Computed values

## AlB2-type ScZn2
TASK results
DOS within ~0.2 eV of E_F: 0.471 states/eV per atom
mean Fermi velocity ⟨v_F⟩: 6.076 10⁵ m/s

## trigonal Fe-Co compound Fe7Co2 (10-10) surface in P-3m1, trigonal, 3.4 Å thick layer
PBEsol+DMFT results
highest long-lived on-site d-electron moment in the paramagnetic (PM) phase: 2.666 μ_B
largest equal-time local magnetic moment of any d shell: 2.842 μ_B

## orthorhombic Cd3 Mg2 S1 Te4 (100) surface in Imm2, orthorhombic, 6.7 Å thick layer
HSE06 results
electron affinity (EA): 3.3 eV

## monoclinic VNbO4 (vanadium niobium oxide) in C2/c, monoclinic, (010) surface plane, 10.0 Å thick layer
HSE06 results
computed bandgap: 2.3 eV